Computed values

crystal	space group	case	method	remark	result
anatase titania	-	W at an interstitial site	DFT-HSE06	this charge state isn't settled	distance from the W atom to its nearest neighbour, O (charge +6) 1.77 Å; distance from the W atom to its nearest neighbour, O (charge +4) 1.91 Å; distance from the W atom to its nearest neighbour, O (charge +3) 1.90 Å; distance from the W atom to its nearest neighbour, O (charge +2) 1.93 Å
bixbyite indium sesquioxide	Ia-3	W on the In site, 24d Wyckoff site with 6 oxygen neighbors, average site–O distance 2.19 Å	DFT-HSE06	this charge state isn't settled	distance from the W atom to its nearest neighbour, O (charge +3) 1.86 Å; displacement of the W atom from the lattice site (charge +3) 0.05 Å; distance from the W atom to its nearest neighbour, O (charge +2) 1.92 Å; displacement of the W atom from the lattice site (charge +2) 0.03 Å
cuprite (dicopper oxide)	-	W on the Cu site	DFT-r2SCAN	-	distance from the W atom to its nearest neighbour, O (charge +1) 1.76 Å; displacement of the W atom from the lattice site (charge +1) 0.34 Å; distance from the W atom to its nearest neighbour, O (charge 0) 1.77 Å; displacement of the W atom from the lattice site (charge 0) 0.50 Å; distance from the W atom to its nearest neighbour, O (charge -1) 1.75 Å; displacement of the W atom from the lattice site (charge -1) 0.48 Å